Computed values

According to r²SCAN+U, Ag₂NiCrF₇ weberite (evaluated at temperature T = 300 K) has a cutoff frequency for 50% of the phonon heat transport in 100 nm grains of 96 cm⁻¹ and a cutoff frequency for 90% of the phonon heat transport in 100 nm grains of 440 cm⁻¹.